DFT results

Within SCAN, Pb substituting for In (site 1 of 2) in In<sub>3</sub>N<sub>4</sub>Y (Pmmm, #47) (16.7% Pb substitution) (remark: doubtful: the average over energy may be far from the value at the Fermi level itself, and can even change the other way) is found to have a density of states within about 0.4 eV of the Fermi level of 0.177 states/eV per atom.